With r2SCAN+U, we obtain for CrB2O4 (P21/c, no. 14) a magnetic moment of 0.00 μB/atom.
Calculations on Cs2ZnSiS4 (C2, no. 5) with r2SCAN+rVV10 yield a magnetic moment of 0.00 μB/atom.
Calculations on strontium lutetium oxide (SrLu2O4) (Cmcm, no. 63) with PBE yield a magnetic moment of 0.00 μB/atom.
Calculations on Zr3O (R-3c, no. 167) with PBE yield a magnetic moment of 0.00 μB/atom.
Calculations on KNa2Sb (Fm-3m) with HSEsol yield a magnetic moment of 0.00 μB/atom.
Calculations on ZrMn6Sn6 (P6/mmm, no. 191) with r2SCAN+rVV10 yield a magnetic moment of 0.00 μB/atom.
Calculations on RbLi3BeO3 (Cmcm) with PBE yield a magnetic moment of 0.00 μB/atom.
With r²SCAN, we obtain for GdSb2O4I (P4/mmm, no. 123) a magnetic moment of 0.00 μB/atom.
Calculations on KHf2AsSe3 (P-1, no. 2) with r²SCAN yield a magnetic moment of 0.00 μB/atom.
Calculations on Cs2SrPbI6 (P4/mmm, no. 123) with HSEsol yield a magnetic moment of 0.00 μB/atom.
Calculations on KVO2(OH) (Pm, no. 6) with r2SCAN+rVV10 yield a magnetic moment of 0.00 μB/atom.
Calculations on ErVB3 (P21/m, no. 11) with PBE (remark: 4f moments left out) yield a magnetic moment of 0.00 μB/atom.